crystal & space group & theory & computed bandgap [eV] \\
\hline
norsethite MgBaC$_{2}$O$_{6}$ & #167 & HSE06@PBE & 6.5 \\